According to r²SCAN+rVV10, C6H10O3 in #145 has a mean Bader charge (C) of 0.43 e, a mean Bader charge (H) of 0.10 e and a mean Bader charge (O) of -1.19 e.
At the r²SCAN+rVV10 level, C7H5Br2NO in P212121 shows a mean Bader charge (C) of 0.26 e, a mean Bader charge (H) of 0.18 e, a mean Bader charge (O) of -1.26 e, a mean Bader charge (N) of -1.35 e and a mean Bader charge (Br) of -0.04 e.
At the r²SCAN+U level, Sr3YNi2O8 in #38 shows a mean Bader charge (Sr) of 1.59 e, a mean Bader charge (Y) of 2.22 e, a mean Bader charge (Ni) of 1.47 e and a mean Bader charge (O) of -1.24 e.
At the r²SCAN+U level, NiCo(PO4)2 in P21/m shows a mean Bader charge (Ni) of 1.56 e, a mean Bader charge (Co) of 1.84 e, a mean Bader charge (P) of 3.87 e and a mean Bader charge (O) of -1.39 e.